Computed values

According to DFT-r2SCAN, Ta₂AlC MAX phase ((10-10) biaxial strain, ε = -1.2%) has a lowest Γ-point phonon frequency excluding acoustic modes (imaginary reported as negative) of 68.17 cm⁻¹.

According to MACE-MPA-0 (machine-learned potential), CsKAgSb (#11) ((001) biaxial strain, ε = -1.2%) has a lowest Γ-point phonon frequency excluding acoustic modes (imaginary reported as negative) of 37.89 cm⁻¹.